formula, symmetry, case, expt., method, remark, electron affinity (EA) [eV]
MgO₃Sn₂, "Cmme, orthorhombic", "two-dimensional structure, 2 layers", -, PBE+D3(BJ), -, 3.57
Bi₄S₃Te₃, "Cm, monoclinic", "two-dimensional structure, 1 layer", -, HSEsol, doubtful, 4.29
GeMgN₂, "P3m1, trigonal", "(112̄0) surface, 9.6 Å film", -, GGA-PBE, -, 4.01
Cu₃InO₂, "R3̄m, rhombohedral", "(0001) surface, 6.5 Å film", -, GGA-PBE, -, 3.82
MoS₂, -, "neutral molybdenum monovacancy in a sheet, 36-atom cell", -, GGA-PBE, -, 5.53
In₂SSe, -, two-dimensional structure, -, HSE, -, 3.96
t-BaF₄Sn, -, "two-dimensional structure, 2 layers", -, PBE+D3(BJ), -, 2.17
BiLi₂NbO₆, "R3̄, rhombohedral", "(112̄0) surface, 5.3 Å film", -, LDA, -, 5.98
S₅Sb₄Se, -, two-dimensional structure, -, LDA, doubtful, 5.10
Hg2MgSTe2, Imm2, "(100) surface, 6.7 Å film", -, GGA-PBEsol, -, 4.42
O₄TiZr, "Pmma, orthorhombic", "(100) surface, 9.7 Å film", -, r2SCAN+D3(BJ), -, 4.05
wurtzite AsGa, "P6₃mc, hexagonal", "(101̄0) surface, 6.9 Å film", "AsGa (cubic, F-43m): electron affinity = 4.07 eV", GGA-PBEsol, -, 3.94
CuInSe₂, "R3m, rhombohedral", "(112̄0) surface, 8.2 Å film", "CuInSe2 (chalcopyrite, I-42d): electron affinity = 4.58 eV (300 K)", GGA-PBE, -, 4.63
Ge, -, "(111) surface, 9.8 Å film, hydrogen-capped", -, GGA-PBE, -, 3.77
HfS₈Sn₂Zr, "Pm, monoclinic", "two-dimensional structure, 2 layers", -, r2SCAN+D3(BJ)-ATM, -, 5.31
GaP, -, "(110) surface, 3.8 Å film", "electron affinity = 3.45 eV (single crystal, (110) face, cleaved surface, approximate preliminary value, photoemission)", PBE+D3, -, 3.83
CdHgS₅Zn₃, "R3m, rhombohedral", "(112̄0) surface, 5.9 Å film", -, r²SCAN, -, 3.95
BN, "P6̄m2, hexagonal", "two-dimensional structure, 3 layers", "BN (cubic, F-43m): electron affinity = -0.3 eV", GGA-PBEsol, -, 1.53
SeSn₂Te, "R3̄m, rhombohedral", "(112̄0) surface, 4.3 Å film", -, LAK, -, 3.53
zinc-blende GaN, "F4̄3m, cubic", "(110) surface, 6.4 Å film", GaN (P63mc): electron affinity = 4.1 eV, GGA-PBEsol, -, 4.17
InN, -, "(101̄0) surface, 6.1 Å film", InN (P63mc): electron affinity = 5.8 eV, LDA, -, 4.90
InN₃ScY, "Imm2, orthorhombic", "(010) surface, 9.5 Å film", -, GGA-PBE, -, 2.61
AlIn₂Sb₃, "I4̄m2, tetragonal", "(100) surface, 9.1 Å film", -, rev-vdW-DF2, -, 4.03
AlAs₃GaIn, -, "slab model of the (010) surface, about 10 Å thick ({100} on the underlying tetragonal axes), with P for the outermost As", -, PW91, -, 4.32
HfO₄Zr, "I4̄m2, tetragonal", "(100) surface, 8.0 Å film", -, optB88-vdW, -, 2.99
CdPbSe₂, "R3̄m, rhombohedral", "(112̄0) surface, 8.3 Å film", -, PW91, -, 3.85
MoSeTe, P63mc, "sheet, 2 layers", -, rev-vdW-DF2, doubtful, 4.96
MgN₂Si, "P3m1, trigonal", "(112̄0) surface, 7.7 Å film", -, GGA-PBEsol, -, 3.11
O₄SnZr, -, two-dimensional structure, -, optB88-vdW, -, 5.89
zircon-type LuO₄P, -, "(110) surface, 9.6 Å film", -, GGA-PBEsol, -, 2.87
HfSe₄Ti, "I4₁/amd, tetragonal", "(110) surface, 6.2 Å film", -, GGA-PBEsol, -, 5.11
Mg₃O₄Zn, "R3̄m, rhombohedral", "(112̄0) surface, 7.5 Å film", -, LDA, -, 3.70